Computed values

RhRu2V (space group P4/mmm); r2SCAN meta-GGA; Bader volume averaged over V sites 9.1 Å^3; Bader volume averaged over Ru sites 14.8 Å^3; Bader volume averaged over Rh sites 15.0 Å^3